* Sr2LaCoMnO7 (I4mm): r2SCAN density of states N(E) averaged over approximately E_F ± 0.4 eV 0.213 states/eV per atom, near-E_F spin polarization -30.72 %, highest spin moment of any atom 2.882 Bohr magnetons